monoclinic Cu₂CoCrO₄ (space group #12), +1.2% isotropic strain within the (001) plane by DFT-PBEsol → net magnetic moment μ 0.00 Bohr magnetons per atom